Si (silicon) in Fd-3m, Te_Si at the 90° Shockley partial, Burgers vector 1/6⟨112⟩, line along ⟨110⟩, glide plane (111), core structure: glide set, with the double-period reconstruction, one defect per 15.4 Å of line | HSE06 on r2SCAN geometries (remark: the same calculation in r2SCAN missed its lab check) | defect–dislocation interaction energy, attraction counted as positive, Fermi energy 0.09 eV above the valence band edge: 0.34 eV | defect–dislocation interaction energy, attraction counted as positive, Fermi energy 0.97 eV above the valence band edge: 1.08 eV